SrLu<sub>2</sub>Se<sub>4</sub> (Fd-3m) was studied in PET-OMAD-S (machine-learned potential), where its formation energy equals -1.7 eV/atom. Within HSE12s, BaAu<sub>2</sub>In<sub>2</sub> (I4/mmm) is found to have an elastic constant C33 of 75.55 GPa, an elastic constant C44 of 27.81 GPa, a Poisson's ratio (Hill average) of 0.341, a longitudinal speed of sound in a polycrystal of 2.889 km/s, a transverse speed of sound in a polycrystal of 1.419 km/s and an elastic Debye temperature of 158.9 K.